Simulation summary

Compound; Space group; Case; Theory; Remark; Result
trigonal AlPd2Mg6; P-3m1, trigonal; -; WC; -; calculated band gap 0.00 eV
trigonal BiZnCsF6; P312, trigonal; (10-10) in-plane biaxial strain of -1.5%; evGW0@PBEsol; -; calculated smallest direct gap 8.068 eV
MgAg2SnS4; I-42m; -; AM05; -; electron effective mass 0.15 electron masses
HfTa2VC2; Pm; -; PET-OMAD-S (machine-learned potential); doubtful: the cell is unstable against strain in DFT; "shear modulus (Hill average) 87.86 GPa; Young's modulus (Hill average) 229.5 GPa; Poisson's ratio (Hill average) 0.306; longitudinal speed of sound in a polycrystal 4.975 km/s; transverse speed of sound in a polycrystal 2.631 km/s; elastic Debye temperature 368.5 K"
hexagonal CuNbB; P-62m, hexagonal; -; DFT-r2SCAN; -; density of states within about 0.2 eV of the Fermi level 0.454 states/eV per atom
Pb3CdS2Se2; R3m; -3% uniaxial strain along [11-20]; DFT-HSE06; -; "lattice constant a 4.274 Å; lattice constant c 41.70 Å; density 7.462 g/cm³; mean distance to the nearest neighbour 2.836 Å; shortest distance from Pb to its first shell of neighbours 2.790 Å; longest distance from Pb to its first shell of neighbours 3.284 Å"
orthorhombic Au5Cr; Cmmm, orthorhombic; -; MACE-MPA-0 (machine-learned potential); -; formation energy 0.04 eV per atom
rhombohedral magnesium germanium nitride (MgGeN2); R-3m, rhombohedral; (10-10) in-plane biaxial strain of +1.5%; PET-OMAD-S (machine-learned potential); -; "mean lattice thermal conductivity at 300 K 16.64 W/(m K); lattice thermal conductivity across the c axis at 300 K 18.67 W/(m K); lattice thermal conductivity along the c axis at 300 K 12.59 W/(m K); mean lattice thermal conductivity at 300 K with a single isotope of each element 17.44 W/(m K)"
AgCuGa2O4; P-6m2; -; MACE-MPA-0 (machine-learned potential); -; lowest optical phonon at the zone centre (negative if imaginary) 47.18 cm⁻¹
Heusler Co2FeSn; Fm-3m; -; DFT-PBEsol; -; formation energy -0.02 eV per atom
monoclinic Al2GaInP2Sb2; P2, monoclinic; -; DFT-HSE06; without LO-TO splitting; highest zone-center phonon 382 cm⁻¹
YAuZnAl2; I4mm; -; DFT (LDA); -; formation energy -0.64 eV per atom